crystal	symmetry	case	theory	remark	result
Ru<sub>5</sub>Y<sub>6</sub>Mg(001) slab	#71	7.2 Å film	r2SCAN+SOC	doubtful: it includes the strain energy of another functional's geometry	surface energy 1.7 J/m2
RuIr3Co3	P63/m	Fe substituting for Ru, 1 in 4	r²SCAN	doubtful	net spin moment of the cell 31 μB
NiY<sub>3</sub>(110) slab	#62	8.3 Å film	LDA	-	work function 2.5 eV
Mo<sub>3</sub>KTe<sub>3</sub>	#176	-	r2SCAN+SOC	-	energy of formation -0.6 eV/atom
SnPdHf	#186	substitutional zirconium on the hafnium site, 1 in 12	r2SCAN+SOC	doubtful: it includes the strain energy of another functional's geometry	substitution energy -0.4 eV
Ag<sub>5</sub>Au<sub>3</sub>(100) slab	#119	6.1 Å film	HISS	-	work function 4.4 eV
PdPt<sub>3</sub>(0001) slab	#194	9.3 Å film	EAM (force field)	-	surface energy 2.0 J/m2
K2Na2HgAs2	R-3m	(0001) surface, 9.4 Å film	HSE03	-	calculated smallest direct gap 1.099 eV
ordered Zr<sub>0.5</sub>Ti<sub>0.5</sub>VN<sub>2</sub>	#160	substitutional nickel on the vanadium site (site 1 of 4), 25% Ni	PBEsol	-	density of states within about 0.4 eV of the Fermi level 0.571 states/eV per atom; spin polarisation near the Fermi level -11.73 %; net spin moment of the cell 1.097 μB; largest spin moment on one atom 1.021 μB
ordered Mg<sub>0.25</sub>Zn<sub>0.75</sub>Te	#156	-	PET-OMAD-S+D3(BJ) (machine-learned potential)	-	energy of formation -0.4 eV/atom
NiFe<sub>15</sub>	#221	substitutional cobalt on the iron site (site 4 of 4), 1 in 30	OFR2	-	density of states within about 0.4 eV of the Fermi level 0.829 states/eV per atom; spin polarisation near the Fermi level -11.24 %; net spin moment of the cell 76.24 μB; largest spin moment on one atom 2.606 μB
SnPd<sub>2</sub>Se<sub>3</sub>	#147	neutral selenium vacancy, 36-atom cell, from the pure elements	PET-OMAD-S (machine-learned potential)	-	defect formation energy 1.7 eV
Al<sub>2</sub>ZnCu<sub>4</sub>Ti	#123	-	r²SCAN	-	density of states within about 0.4 eV of the Fermi level 0.378 states/eV per atom
ordered ZnSiP<sub>0.5</sub>Sb<sub>0.5</sub>As	#5	-	PBEsol	-	longitudinal speed of sound in a polycrystal 5.305 km/s; transverse speed of sound in a polycrystal 3.037 km/s; elastic Debye temperature 358.7 K
chalcopyrite CuGaS2	I-42d	Zn substituting for Ga, 1 in 8	AM05	doubtful: it includes the strain energy of another functional's geometry	substitution energy 0.5 eV
SnAg<sub>2</sub>Te<sub>3</sub>(110) slab	#36	13.5 Å film	r²SCAN	-	ionization energy 5.1 eV